crystal; space group; method; result
CuNi₄Se₅; R3m, #160; r²SCAN+rVV10; magnetic moment 0.02 Bohr magnetons per atom
RbAgSnBi2; I4mm; DFT (r2SCAN); calculated E_gap 0.00 eV